First-principles data

Q: What does RPBE on r²SCAN geometries give for vacancy-mediated migration of Co in Al₃Ni₂ (P3̄m1) (substitutional on the Al site, paired with V_Al) (remark: not checked against measurements; the host rearranges differently round the pair and the lone vacancy; in the lowest pair an atom of Ni has filled the Al vacancy and left its own site empty)?
A: The E_b(solute–vacancy), with E_b > 0 for attraction is 0.26 eV.